Formula  System  Theory  Remark  Result
methylated amorphous SiO2 (a model of SiOCH), with 2.8 Si-CH3 and 1.4 OH per nm², carrying the product of Mo(CO)6 → Mo(CO)5* + CO  H2 adsorbed, lateral cell area 1.45 nm², under 10 Pa of gas  transition-state theory on HSE06-D3(BJ)//r2SCAN+rVV10  not checked against measurements; one patch of a glass that a learned potential made; the slab may have a lower form  log10(θ) at adsorption-desorption equilibrium for the intact molecule, 250 °C, reactions ignored -7.0
clean (100) facet of Cu  MoCl5 adsorbed on a full inhibitor layer of aniline (bound by aniline → C6H6N* + ½ H2; 3.9 per nm²), less one molecule per cell,, lateral cell area 1.01 nm², under 10 Pa of gas  transition-state theory on optB88-vdW//r2SCAN+rVV10  not checked against measurements; the inhibitors move aside, over an unknown barrier; with estimated vibrations  log10(θ) at adsorption-desorption equilibrium for the intact molecule, 400 °C, reactions ignored 0.0